Simulation summary

Q: What does rev-vdW-DF2 give for the surface reaction CH2CCH_ads → CHCCH_ads + H_ads on single-crystal Ir(100)?
A: The carbon-hydrogen distance in the activated complex (bond being broken) is 1.34 Å, the imaginary frequency of the transition state (magnitude, rigid slab) is 586 cm^-1, the q_Bader(ads) at the TS is -0.37 e and the ZPE correction to Ea,fwd is -0.19 eV.